orthorhombic AlB$_{7}$P$_{8}$ (Imm2), pressurized to 0.5 GPa; PBE+D3(BJ); longest Al–neighbour distance in the first coordination sphere 2.067 Å; volumetric change -1.680 %
tetragonal NiAgCu intermetallic (I4mm), pressurized to 3 GPa; r²SCAN; atomic volume 12.8 Å3/atom
orthorhombic WRu$_{3}$O$_{8}$ (tungsten ruthenium oxide) (Pmmm), -0.5% (001) biaxial strain; GGA-PBEsol; electronic DOS in a window of about ±0.4 eV centered on the Fermi energy 0.731 states/eV per atom; strain energy E$_{s}$ 1.291 meV per atom; mean in-plane normal stress in the tension-positive convention -3.316 GPa
hexagonal Ta$_{3}$V$_{7}$Ge$_{6}$ (tantalum vanadium germanide) (P$\bar{6}$2m); optB86b-vdW; theoretical energy band gap 0.00 eV